Calculated properties

| Formula | Method | E_onset (direct absorption, α = 10/μm) [eV] | α_dir(589 nm) [per μm] | Ideal solar cell efficiency for a 0.5 μm thick absorber with direct absorption only [%] |
|---|---|---|---|---|
| pyrite-type zinc peroxide | r2SCAN shifted to the HSE06 gap | 4.87 | 0.00 | 0.0 |
| rock-salt barium oxide | r2SCAN shifted to the HSE06 gap | 5.07 | 0.00 | 1.0 |